AuBiO2 [P21/m] was studied in r2SCAN, where its magnetic moment per atom equals 0.00 μB per atom.

H6IrRbSr [F-43m] was studied in r2SCAN, where its magnetic moment per atom equals 0.00 μB per atom.

FH5O2 [P21] was studied in r2SCAN, where its magnetic moment per atom equals 0.00 μB per atom.

elpasolite CLYC was studied in r2SCAN+rVV10, where its magnetic moment per atom equals 0.00 μB per atom.

Within r2SCAN, KLiNaPd3 [R3m] is found to have a magnetic moment per atom of 0.00 μB per atom.

GeZr2 [I4/mcm] was studied in PBEsol, where its magnetic moment per atom equals 0.00 μB per atom.

MgVFe4Si2 [P4/mmm] was studied in r2SCAN (remark: the magnetic order is undecided), where its magnetic moment per atom equals 0.05 μB per atom.

Within r2SCAN+rVV10, Mg4Hg3F12 [R3] is found to have a magnetic moment per atom of 0.00 μB per atom.